Computed values

At the LDA on PBEsol geometries level, randomly placed Al atoms on Y sites in orthorhombic YAl [Cmcm] (c = 6.2/100 per lattice site, or 12% relative to Y sites only) (remark: even the perfect host changes shape in PBEsol, so it may not keep this structure; the lattice partly rebuilt itself on relaxing; a cell changed shape, which a film might not allow) shows a density of states at the Fermi level of 0.88 states/(eV atom).

According to PBEsol + non-self-consistent spin-orbit coupling on rescaled r²SCAN geometries, a free-standing 3.09 nm thick (101) film of tetragonal Os2Al3 [I4/mmm] (51 atomic planes thick, aluminum outermost on each side, initially 0.59 Å from the aluminum plane beneath) (remark: functionals differ widely on its moments; run without spin, though it may be magnetic) has a density of states at the Fermi level of 0.397 states/(eV atom).

According to r²SCAN on PBEsol geometries, randomly placed Cl atoms on Si sites in orthorhombic NiSi [Pnma] (c = 6.2/100 per lattice site, or 12% relative to Si sites only) has a density of states at the Fermi level of 0.33 states/(eV atom).

At the RPBE on rescaled r²SCAN geometries level, a free-standing 1.56 nm diameter [001] nanowire of orthorhombic ZrSi2 [Cmcm] (Zr14Si28 per period, 42 atoms in total) (remark: partly reconstructed from the ideal cut) shows a density of states at the Fermi level of 0.545 states/(eV atom).

According to r²SCAN on PBEsol geometries, randomly placed Rh atoms on Co sites in CoSi2 [Fm-3m] (12.1 per 100 lattice sites, or 36% of the Co sites) has a density of states at the Fermi level of 0.28 states/(eV atom).

At the PBEsol on rescaled r²SCAN geometries level, a free-standing 1.17 nm thick (10-10) film of hexagonal Ru [P63/mmc] (10-layer slab, Ru-terminated on both sides with an as-cut outer interlayer spacing of 0.78 Å, ordered F adlayer on the top surface at 8.7 atoms/nm²) (remark: functionals differ widely on its moments) shows a density of states at the Fermi level (per atom of the conductor) of 1.21 states/(eV atom).

At the PBEsol level, randomly placed Ag atoms on Al sites in tetragonal CuAl2 [I4/mcm] (c = 6.2/100 per lattice site, or 9% relative to Al sites only) shows a density of states at the Fermi level of 0.36 states/(eV atom).

According to PBEsol on rescaled r²SCAN geometries, a free-standing 1.01 nm diameter [100] nanowire of cubic TaC [Fm-3m] (Ta16C16 per period, 32 atoms in total) has a density of states at the Fermi level of 0.338 states/(eV atom).